{"compound": "Ba2TiTaO6 (barium titanium tantalum oxide)", "space_group": "Fm-3m", "system": "W at the Ta position, sublattice concentration 1/4", "method": "PBEsol+DMFT", "largest lasting moment of a d shell in the paramagnet [μB]": 0.551, "largest instantaneous moment of a d shell [μB]": 1.366}
{"compound": "NiCo3Pd2Ir2Si4", "space_group": "Fmm2", "method": "SevenNet-l3i5 (machine-learned potential)", "shear modulus (Hill average) [GPa]": 60.15, "Young's modulus (Hill average) [GPa]": 166.3, "highest zone-centre vibration of the computed cell [cm⁻¹]": 424.1, "energy of mixing from IrPdNi2Si2 and IrPdCo2Si2 in the P4mm structure [meV/atom]": -0.515, "Poisson's ratio (Hill average)": 0.382, "longitudinal speed of sound in a polycrystal [km/s]": 5.520}
{"compound": "Nb3WMo2Co7 intermetallic", "space_group": "R3m", "method": "DFT-PBEsol", "lattice constant a [Å]": 4.746, "lattice constant c [Å]": 25.44}
{"compound": "ordered Na2Al0.5Ga0.5F5", "space_group": "C2/m", "method": "DFT-HSE06", "energy of formation [eV/atom]": -3.12}
{"compound": "Al2CuAsSe2(100) surface", "space_group": "I-4m2", "system": "3.9 Å thin film", "method": "vdW-DF2", "calculated band gap [eV]": 0.77}
{"compound": "ScHfZn2 intermetallic", "space_group": "Fm-3m", "system": "(110) facet, 4.6 Å thin film", "method": "HISS", "work function [eV]": 3.44}
{"compound": "Li5ReN4 (lithium rhenium nitride)", "space_group": "Pmmn", "system": "(010) facet, 13.4 Å thin film", "method": "DFT-HSE06", "calculated band gap [eV]": 3.37}
{"compound": "WAl12", "space_group": "Im-3", "system": "Ti substituting for W, 1 in 4", "method": "DFT-r2SCAN", "density of states within about 0.4 eV of the Fermi level [states/eV per atom]": 0.389}
{"compound": "MgC2 (magnesium carbide)", "system": "(110)-oriented slab, t ≈ 14 Å, outermost C atoms replaced with Ge", "method": "DFT-r2SCAN", "calculated band gap [eV]": 1.67}
{"compound": "Hf2ZrNbN4", "space_group": "Pmm2", "system": "Ta substituting for Nb, 1 in 4", "method": "HSE03", "density of states within about 0.4 eV of the Fermi level [states/eV per atom]": 0.286}
{"compound": "W3NbS3Se5", "space_group": "Pm", "system": "neutral Nb self-interstitial, 24 atoms/cell", "method": "rVV10", "remark": "doubtful: the cells may differ in a second way, such as a distortion that only some of them made, so their differences needn't come from the stated change", "density of states within about 0.4 eV of the Fermi level [states/eV per atom]": 0.333}
{"compound": "AlZrTaO6 (aluminum zirconium tantalum oxide)", "space_group": "P42nm", "method": "DFT-PBEsol", "elastic Debye temperature [K]": 609.9}